DFT results

VASP (PBEsol with hybrid band edges) predicts that Ge grown at 900 °C and doped with Ga to 10^19.5 cm⁻³ has a log₁₀ of the free-hole density nh in cm⁻³ of 19.50 and an acceptor ionization energy of 0.00817 eV.

r²SCAN+U gives Bi2MoO6 (I-42m) a theoretical smallest direct gap of 3.24 eV.